| crystal | space group | method | remark | result |
|---|---|---|---|---|
| Cu3Mo2O8(OH)2 | No. 2 | Boltzmann equation in r2SCAN+U | without scattering by spins | r2SCAN+U Boltzmann-transport phonon thermal conductivity anisotropy factor (highest/lowest direction) at T = 300 K 1.62; lattice thermal conductivity κ_l along the lowest-conductivity direction, calculated with r²SCAN+U at 300 K 1.71 W/m-K; r2SCAN+U BTE lattice thermal conductivity κ_lat at 300 K, averaged over x, y and z 2.26 W/m-K |
| lead yttrium copper sulfide (PbYCuS3) | No. 62 | HSE06 | - | computed band gap 2.49 eV |